Calculated properties

| Compound | Space group | Functional | one-dimensional r.m.s. amplitude of vibration of yttrium atoms at 298 K [Å] | one-dimensional r.m.s. amplitude of vibration of scandium atoms at 298 K [Å] | one-dimensional r.m.s. amplitude of vibration of indium atoms at 298 K [Å] | one-dimensional r.m.s. amplitude of vibration of sulfur atoms at 298 K [Å] |
|---|---|---|---|---|---|---|
| rhombohedral Y2ScInS6 | R3 | r2SCAN meta-GGA | 0.098 | 0.094 | 0.102 | 0.100 |